Task: estimate the r2SCAN+rVV10 result for a surface Ge atom (bonded to 3 Ge, and to Al of the adsorbate; 0.3 Å below the adsorbate-free surface's top heavy atom; one of 2 alike) beside the adsorbed product of the step AlCl3 → AlCl2* + Cl* on bare Ge(100), with buckled dimers (p(2×2)) (coverage 0.78 per nm²) (remark: the product may have lower forms).
Answer: shortest Ge–Ge bond 2.47 Å, largest bonded Ge–Ge distance 2.52 Å and Ge–Al(ads) bond length 2.57 Å